First-principles data

According to MACE-MPA-0+D3(BJ) (machine-learned potential), Cu$_3$In$_2$AlO$_6$ (C2/m, No. 12) (remark: without LO-TO splitting) has a highest phonon wavenumber at q = 0 (without LO–TO splitting) of 701 cm⁻¹. At the PET-OMat-S (machine-learned potential) level, Ni$_2$GeSi (P2$_1$, No. 4) (remark: without LO-TO splitting) shows a highest phonon wavenumber at q = 0 (without LO–TO splitting) of 356 cm⁻¹. According to MACE-MPA-0 (machine-learned potential), Au$_3$In$_2$Ga$_4$ (P-3m1, No. 164) (remark: without LO-TO splitting) has a highest phonon wavenumber at q = 0 (without LO–TO splitting) of 143 cm⁻¹. According to DFT-PBEsol, Ni2SSe (P-6m2) (remark: without LO-TO splitting) has a highest phonon wavenumber at q = 0 (without LO–TO splitting) of 244 cm⁻¹.